{"formula": "PdCo2", "sg": "P-62m", "case": "(10-10)-oriented surface, 7.8 Å thick film", "xc": "PBEsol+DMFT", "calculated energy band gap [eV]": 0.0}